According to PBEsol, scandium replacing niobium at the 71-degree mixed (1/2)⟨111⟩ dislocation in niobium [Im-3m, #229] (Burgers vector 1/2⟨111⟩, line along ⟨111⟩, glide plane (110), one defect per 8.5 Å of line) has a Sc nearest-neighbour distance at the dislocation core of 2.87 Å, a Löwdin atomic charge of Sc at the dislocation core of 0.36 e, a distance from the dislocation core center to the most stable site of 2.3 Å and a percentage excess in Voronoi volume at its preferred site in the pristine core of 10.0 %.